Calculated properties

crystal	symmetry	case	functional	remark	result
TaWS3Se	P3m1	neutral S-on-Se antisite, 24-atom cell, from the pure elements	PBE	doubtful: it includes the strain energy of another functional's geometry	formation energy -0.55 eV
Ga4S3Te3	Cm	-	PBE+D3(BJ)	-	near-Fermi-level density of states (DOS, window half-width ≈ 0.4 eV) 0.265 states/eV per atom
Ga2MoO6	P42/mnm	Cd substituting for Ga, 1 in 8	PBEsol0	-	calculated energy gap between occupied and unoccupied states 1.739 eV; total magnetization of the cell 1 μ_B; maximum site-projected spin moment 0.683 μ_B
ordered In₀.₂₅Ga₀.₂₅Al₀.₅P(112̄0) surface	R3m, no. 160	3.9 Å thick film	PBE	-	EA 3.88 eV